1. PbSn2F6 (space group P-1): r2SCAN+rVV10 ρ 6.04 g/cm3, cohesive energy 4.18 eV/atom